α-cristobalite SiO2(101) with 4.9 single silanols per nm², band of the O-H stretch of weakly hydrogen-bonded OH bonded to Si (the lower in wavenumber of 2 such; 4 modes per cell) at the reacting site after the step O-MoOCl3* + NH3 → O-MoOCl2(NH2)* + HCl (earlier: MoOCl4 binds at O-H and loses Cl as HCl), 1.6 nm² cell by DFT (PBEsol) (remark: not checked against measurements; the product may have lower forms) -> per-cell infrared absorption intensity for light polarized normal to the surface 230 km/mol
otherwise H-covered Si(110), band of the bend of SiH bonded to three Si (8 modes per cell) beside the reacting site before the step GeCl4(g) → GeCl3* + Cl* (at two bonded surface atoms (bare Si and bare Si)), 1.3 nm² cell by rev-vdW-DF2 (remark: not checked against measurements) -> per-cell infrared absorption intensity for light polarized normal to the surface 4.8 km/mol
β-Si₃N₄(0001) functionalized with NH₂ at 6.0/nm² and NH at 6.0/nm², band of the symmetric Hf-N stretch of NH2 bonded to Hf (one mode per cell) at the reacting site after the step N-Hf(NH2)(NEtMe)2* + NH3 → N-Hf(NH2)2(NEtMe)* + HNEtMe (earlier: Hf(NEtMe)4 binds at N-H and loses NEtMe as HNEtMe, then NH3 replaces the grafted group's NEtMe with NH2, releasing HNEtMe), cell area 1.5 nm² by r2SCAN+rVV10 (remark: not checked against measurements; the product may have lower forms; less sure, as it couples to atoms that were held) -> per-cell infrared absorption intensity for light polarized normal to the surface 42 km/mol